Computed values

formula; space group; system; functional; remark; result
trigonal Te; P3121; (10-11) surface, 5.3 Å film; revPBE; doubtful: it includes the strain energy of another functional's geometry; γ_surf 0.33 J/m^2
(110) rock-salt manganese(II) oxide surface; Fm-3m, #225; 7.9 Å thick film; DFT (PBE); not the ground state; "electronic DOS in a window of about ±0.2 eV centered on the Fermi energy 0.471 states/eV per atom; spin polarization near the Fermi level 25.67 %; highest spin magnetic moment among all atomic sites 4.355 μB"
monoclinic germanium phosphide; C2/m, #12; freestanding sheet, number of layers: 3; PBE+D3(BJ); -; cleaving energy 0.56 J/m^2
trigonal Ga3Al3As2PSb3; P31m, #157; -; PBE+D3(BJ); -; "Vickers hardness HV from an empirical formula 5.413 GPa; aggregate compressional wave velocity VP 4.913 km s⁻¹; aggregate shear-wave velocity VS 2.804 km s⁻¹; elastic Debye temperature θD 315.7 K"